Simulation summary

At the HSE06 ΔSCF on r²SCAN+rVV10 geometries level, a C atom (in a molecule with no bond to the surface; bonded to 3 H and S) of intact adsorbed MeSO3H on am-SiO₂ with a surface OH concentration of 4.1 per nm² (θ = 0.69 nm⁻²) (remark: its lab check passed, but had no case like this; one small patch, and a learned potential made the glass; the surface is metastable, as it has a lower form) shows a C 1s core-level binding energy (CLBE, from the surface's pre-adsorption vacuum level, aligned to one measured peak) of 291.00 eV.

At the PBEsol ΔSCF on r²SCAN+rVV10 geometries level, a C atom (bonded to H, C and N, and to Ir of the surface) of intact adsorbed pyrrole on Ir(111) with a quarter monolayer of O adsorbed at fcc hollows in a (2×2) pattern (θ = 0.98 nm⁻²) (remark: its lab check passed, but had no case like this; a bond of the surface opens) shows a C 1s core-level binding energy (CLBE, Fermi-level reference, aligned to one measured peak) of 285.20 eV.

According to HSE06 ΔSCF on r²SCAN+rVV10 geometries, a C atom (in C9H17HfN2O3; bonded to 3 H and N; one of 3 alike) of the adsorbed product of the step O-Hf(C5H5)(NMe2)2* + O3 → O-Hf(C5H5)(NMe2)(NMeCH2-OOOH)* (earlier: HfCp(NMe2)3 binds at O-H and loses NMe2 as HNMe2) on hydroxylated monoclinic HfO2(-111), with 2.3 terminal OH and 2.3 bridging OH per nm² (coverage 0.76 per nm²) (remark: its lab check passed, but had no case like this; the product may have lower forms) has a C 1s core-level binding energy (CLBE, from the surface's pre-adsorption vacuum level, aligned to one measured peak) of 290.29 eV.

At the PBEsol ΔSCF on r²SCAN+rVV10 geometries level, a C atom (in C8H24N4Ta; bonded to 3 H and N; one of 8 alike) of reacted Ta(NMe2)5 (split into C8H24N4Ta (on Mo and O) and C2H6N (on Mo)) on Mo(110), with half a layer of O in threefold hollows (2×1) (coverage 0.89 per nm²) (remark: its lab check passed, but had no case like this; other products may be lower) shows a C 1s core-level binding energy (CLBE, Fermi-level reference, aligned to one measured peak) of 285.39 eV.